Simulation summary

compound; case; theory; remark; ionisation energy (from the bulk band edge, mean of both faces) [eV]
polar o-phase (Pca21) HfO2 (010) film with 4 layers of metal ions and vacuum on both sides; polar axis c, with 2 H2O taken up on each face per 26 Å² cell; r2SCAN+rVV10; "the same calculation in HSE06 missed its lab check; sensitive to the arrangement of H; the k-mesh can miss a band edge"; 7.26
polar o-phase (Pca21) ZrO2 (010) film with 6 layers of metal ions and vacuum on both sides; polar axis c, with 1 NH3 taken up on each face per 27 Å² cell; r2SCAN+rVV10; "the same calculation in HSE06 missed its lab check; sensitive to the arrangement of H; the k-mesh can miss a band edge"; 5.67